optB88-vdW predicts that ordered Ta₀.₈Nb₀.₂Mo(110) surface (space group P4/mmm) (9.0 Å film) (remark: doubtful: it includes the strain energy of another functional's geometry) has an E_surf of 2.84 J/m2.

HSE predicts that HfZr₂Rh₃(010) surface (space group Immm) (8.7 Å film) (remark: doubtful: it includes the strain energy of another functional's geometry) has an E_surf of 2.17 J/m2.

r²SCAN gives ordered Mg₀.₅Cd₀.₂₅Hg₀.₂₅Te(112̄0) surface (space group P3m1) (9.2 Å film) an E_surf of 0.26 J/m2.

DFT-LDA predicts that the (100) surface of Ti2Pt3Zn (space group C2/m) (12.3 Å film) (remark: doubtful: it includes the strain energy of another functional's geometry) has an E_surf of 2.46 J/m2.

r2SCAN+rVV10 gives V₄CrCo(110) surface (space group P4/mmm) (8.2 Å film) an E_surf of 3.19 J/m2.

GGA-PBEsol gives TaV₂Ru(110) surface (space group F4̄3m) (8.6 Å film) an E_surf of 2.97 J/m2.

r²SCAN gives SrCuAsF(101) surface (space group P4/nmm) (11.0 Å film) an E_surf of 0.75 J/m2.

HSE predicts that TiIrGe(001) surface (space group Pnma) (11.0 Å film) (remark: doubtful: it includes the strain energy of another functional's geometry) has an E_surf of 2.32 J/m2.